DFT results

NaCl-type indium(II) telluride, (001) face, 15.7 Å film by PBE -> surface energy 0.19 J/m^2
TaSiAs (space group P4/nmm), neutral As interstitial (As(i)), 24-atom cell by PBEsol -> mean density of states in a window of roughly ±0.4 eV centred on E_F 0.336 states/eV per atom